Simulation summary

Cu(Ti) in antiferrodistortive strontium titanate (net spin moment: 1 μB for charge +2, 0 μB for charge +1) was studied in r2SCAN meta-GGA (remark: depends on the cell's size; may include a distortion of the host itself; such barriers missed their lab check, and real ones can be far lower), where its classical electron trapping barrier from configuration-coordinate potential energy curves, defect charge +2 before capture equals 0.50 eV.

Within DD-PBE0 on HSE06 geometries, Y(Al)-Zr(Al) in wurtzite aluminum nitride in P6_3mc (charge -1, spin 1, about Cs symmetry, nucleus: Al with 4 N at 1.86 to 1.94 Å, 3.31 Å from the atom with the most spin) (remark: sensitive to the k-mesh) is found to have an e²qQ/h of ²⁷Al of 5.79 MHz and a net spin within the atom's Voronoi cell of 0.007 electrons.

complex of Co_W and a nearby H adatom in unsupported monolayer 2H-WSe2 was studied in HSE06 hybrid DFT (remark: the spin is unsure; such sites, shapes and spins missed their lab check), where its total magnetic moment (spin only) in charge state 0 equals 2 μB.

Within r2SCAN meta-GGA, C on O's site next to Ga on Hf's site in HfZrO4 in Pc (polar orthorhombic phase, Hf and Zr in alternate (001) planes, charge -3, on the O site with 2 Hf at 2.12 to 2.24 Å and 2 Zr at 2.15 to 2.26 Å) is found to have a net atomic charge from Bader analysis for one Zr atom 2.8 Å from the center of the defect of 2.50 e, a net atomic charge from Bader analysis for one Hf atom 2.8 Å from the center of the defect of 2.54 e, a q_Bader(O) averaged over 2 atoms 3.0 Å from the defect center of -1.33 e, a net atomic charge from Bader analysis for one O atom 3.3 Å from the center of the defect of -1.35 e, a net atomic charge from Bader analysis for one O atom 3.5 Å from the center of the defect of -1.33 e and a q_Bader(O) averaged over 2 atoms 3.6 Å from the defect center of -1.34 e.

Within r2SCAN meta-GGA, Ge (Fd-3m) doped with 1.56 at.% substitutional Be (6.8×10²⁰ cm⁻³) (periodic dopants in charge state q = 0, undoped lattice parameters from r2SCAN, w/o SOC, CB edge taken as Ec(L)) (remark: the same calculation in HSE06 missed its lab check; the band edge that is followed isn't the host's outermost in this method) is found to have a calculated shift in band-gap energy when the undoped host is given as many holes, balanced by a uniform negative background charge of 0.015 eV.

CH2CHCHCH2 adsorbed on the Hf/N-terminated HfN(100) surface was studied in optB88-vdW//rev-vdW-DF2 (remark: the same calculation in rev-vdW-DF2 missed its lab check on binding energies), where its harmonic Gibbs free energy of adsorption at 10 Pa and 200 °C equals -1.25 eV, its harmonic Gibbs free energy of adsorption at 10 Pa and 300 °C equals -0.97 eV and its harmonic Gibbs free energy of adsorption at 10 Pa and 400 °C equals -0.70 eV.

Te(As)-Va(Ga) in ZB gallium arsenide (net spin moment: 1 μB for charge -1, 0 μB for charge -2) was studied in HISS (remark: such values missed their lab check), where its emission FWHM at 0 K for electron capture in charge state -1 equals 0.18 eV.

An ordered monolayer of the phosphonic acid C10H6F17O3P (R-PO(OH)2 → RPO3H* + H*, R = 1H,1H,2H,2H-perfluorodecyl, H* on a surface anion) on clean MgO(100) surface (molecules packed at 3.79 per nm², 2 to a cell) was studied in optB88-vdW on rev-vdW-DF2 geometries (remark: this kind of calculation missed its lab check; such changes were mostly too negative; protons moved, so the layer isn't quite the equation's product; the molecules pull a cation off the surface, and may etch it), where its coating-induced vacuum level shift without band bending equals 1.61 eV.

An O atom (of a hydroxyl; neighbours Ga at 1.92 Å (which has 4 O), Ga at 1.98 Å (4 O); H at 0.977 Å; 0.98 Å from the defect) at interstitial H (charge +1; as a hydroxyl; nearest metals Ga at 2.4 Å, Ga at 2.5 Å, Ga at 2.5 Å, Ga at 2.6 Å and In at 3.2 Å) in amorphous InGaO_x (In/Ga = 1/1) was studied in r2SCAN ΔSCF (remark: a learned potential made the glass; without the cell's charged background, about 0.2 eV higher per unit of positive charge), where its O 1s core-level shift (CLS) from the mean O binding energy in the pristine film equals 1.85 eV.

Within r2SCAN ΔSCF on r2SCAN+rVV10 geometries, a C atom (in C4F5; bonded to F and 2 C, and to Ga of the surface) of reacted hexafluorobutadiene (split into F (on Ga) and C4F5 (on Ga and O)) on bare β-Ga2O3(010) (coverage 0.73 per nm²) (remark: not checked against measurements; the surface is metastable, as it has a lower form; other products may be lower) is found to have a core-level shift of C 1s relative to C bonded to 2 C and F in gaseous C4F6 of -1.62 eV, an initial-state part of the C 1s shift (relative to C bonded to 2 C and F in gaseous C4F6) of 0.22 eV and a final-state (screening) part of the C 1s shift (relative to C bonded to 2 C and F in gaseous C4F6) of -1.84 eV.

A surface Hf atom (bonded to 7 O, and to S of the adsorbate; 1.5 Å below the adsorbate-free surface's top heavy atom) beside reacted MeSH (split into CH3S (on Hf) and H (on O)) on bare (-111) surface of monoclinic HfO2 (at a coverage of 0.76/nm²) was studied in PBEsol ΔSCF on r2SCAN+rVV10 geometries (remark: its lab check passed, but had no case like this; other products may be lower; less sure for a transition metal in a compound), where its Hf 4f7/2 chemical shift referenced to the substrate's own Hf 4f7/2 line equals 0.06 eV.

Within ωB97M(2) with measured sublimation enthalpies, the reaction 3 MoO2Br2(g) + 8 CH3OH(g) → Mo(s) + 2 MoOBr3(g) + 8 HCHO(g) + 4 H2(g) + 4 H2O(g) (remark: the same calculation in ωB97M-V missed its lab check) is found to have a heat of reaction at 298 K (ΔH) of 7.71 eV.

An In atom (bonded to 4 O and 1 H; to 6 O without the defect; 1.95 Å from the defect) at an O vacancy holding one H (charge +1; as H on metal; the missing O was bonded to 1 In, 1 Ga and 1 Zn; nearest metals Ga at 1.9 Å, In at 2.2 Å, Zn at 2.2 Å, Ga at 3.4 Å and Ga at 3.6 Å) in non-crystalline In–Ga–Zn oxide with [In]:[Ga]:[Zn] = 1:4:1 was studied in HSE06 on r2SCAN geometries (remark: such values missed their lab check, which had only other elements; a learned potential made the glass), where its ¹¹⁵In C_Q equals -216 MHz.

Within r2SCAN meta-GGA, an O vacancy with 2 neighboring O replaced by 2 N, near the a-SiO2/a-InGaZnO4 interface (depth in a-InGaZnO4 = 0.8 Å, relative to interface 1) (remark: one site in one model; one charge is only metastable; involves a charge at which two N have bonded as N2 or its anion; includes a wider rearrangement of the stack; an unsure charge correction; the same calculation in HSE06 missed its lab check) is found to have a trap energy ET − EV for the +5/+4 transition, with respect to the a-InGaZnO4 valence band of 1.88 eV and a trap energy ET − EV for the +4/+3 transition, with respect to the a-InGaZnO4 valence band of 2.02 eV.

The etch step (*Br)(*O)(*OH)2AlBr2 → the surface without it + AlBr3(g) (AlBr3 leaving; once the site has reacted with 3 HBr) on bare amorphous Al2O3 (at the Al that starts bonded to O at 1.86, O at 1.92, O at 1.96, Br at 2.42, Br at 2.60 and Br at 2.65 Å, whose 1.92 Å bond breaks, whose 1.86 Å bond breaks, whose 1.96 Å bond breaks, 1.11 nm² cell) was studied in HSE06-D3(BJ)//r2SCAN+rVV10 (remark: not checked against measurements; one patch of a glass that a learned potential made), where its ΔE_rxn (to separated products) equals 2.94 eV.

Within rev-vdW-DF2, the band of the Mo-Cl stretch of Cl bonded to Mo (one mode per cell) at the reacting site after the step MoO2Cl2 → MoO2Cl* + Cl* on clean bixbyite In2O3(111) (A_cell = 1.8 nm²) (remark: other bonds also changed, which the equation doesn't show; the product may have lower forms) is found to have a mean bond distance of the stretching bonds of 2.257 Å.

Within HSE06 hybrid DFT, an adatom of Ni on free-standing monolayer arsenene (buckled honeycomb) (remark: not checked against measurements) is found to have a binding energy of the free neutral atom to the sheet (positive if bound) of 2.14 eV.

An O atom (bonded to 1 In, 1 Ga and 2 Zn; 3.36 Å from the defect) at an O vacancy (charge +2; the missing O was bonded to 2 In and 1 Ga; nearest metals Ga at 2.3 Å, In at 2.5 Å, In at 2.6 Å, Zn at 2.9 Å and In at 3.1 Å) in non-crystalline In–Ga–Zn oxide with [In]:[Ga]:[Zn] = 3:2:1 was studied in r2SCAN meta-GGA (remark: not checked against measurements; a learned potential made the glass; without the cell's charged background, about 0.2 eV higher per unit of positive charge; with the core hole its sign may differ), where its initial-state chemical shift of the O 1s binding energy from its mean in the defect-free film equals 0.12 eV and its initial-state O 1s core-level binding energy shift relative to the same atom in the defect-free structure equals -0.22 eV.

Within r2SCAN+rVV10, the reaction O-H* + O-SnMe3* → (O)2SnMe2* + CH4 (later ligand exchange; following O-H* + SnMe4 → O-SnMe3* + CH4; the grafted Sn is bonded to one O of the surface) on amorphous SiO2 with 4.1 OH per nm² (1.45 nm² cell) (remark: not checked against measurements; one patch of a glass that a learned potential made) is found to have an E_rxn to the separated products, at the best site found of -0.40 eV.

interstitial Si near the interface of SiO2 on Si(001) (model 3) (5.4 Å into the Si from interface 1, bonded to 4 Si at charge +2, bonded to 4 Si at charge -1, Fermi level at the VBM of Si, against Si) was studied in HSE06 hybrid DFT (remark: one site in one model; the defect moves or rebonds away from this site; not checked against measurements), where its formation energy, charge state 0 equals 4.00 eV and its formation energy, charge state -1 equals 5.24 eV.

the layered Ruddlesden-Popper perovskite Sr4Hf3O10 (coherent (001) film at 0% biaxial strain, one P21/c domain, ideal R-P cell axes chosen so that a ≤ b, 0 K, strain held constant) was studied in r2SCAN+rVV10 with PBEsol's Born charges and ε∞ (remark: not checked against measurements; the Ruddlesden-Popper cell can't hold tilts that may lower it), where its mean static relative permittivity equals 24.9, its static dielectric constant εs normal to the film plane equals 18.9, its static dielectric constant along a equals 27.9, its b-axis static dielectric constant equals 27.9 and its static k value in the c direction equals 18.9.

Within r2SCAN+rVV10//rev-vdW-DF2, the reaction CH3CH(CH3)OH* → CH3CH(CH2)OH* + H* on Rh(111) precovered with 9.9 F per nm² (1.01 nm² cell) (remark: the same calculation in rev-vdW-DF2 missed its lab check on clean surfaces' barriers; the slab's lower magnetic state isn't used) is found to have a forward barrier Ea,fwd, referenced to the adsorbed reactant of 0.78 eV and a transition-state energy relative to that on the clean surface, both referenced to the gas phase of -0.69 eV.

(Mg, Zr)-codoped w-AlN with Mg on 8.33% and Zr on 8.33% of cation sites (film orientation (0001), biaxial strain +1%, one Al40Mg4Zr4N48 SQS, switching path: uniform, via layered hexagonal) was studied in r2SCAN+rVV10, where its volume per cation at the transition state equals 19.74 Å³, its (c/a)_TS equals 1.384 and its calculated VBM–CBM gap (at the transition state) equals 1.99 eV.

a single Al adatom on monolayer 1T-HfSe2 was studied in transition-state theory on rev-vdW-DF2 with r2SCAN+rVV10's prefactor (remark: the same calculation in r2SCAN+rVV10 missed its lab check on barriers; only a scale, as the barrier is under 3 kT), where its k_hop per path along the easiest direction (T = 400 °C) equals 2.2e+11 s⁻¹.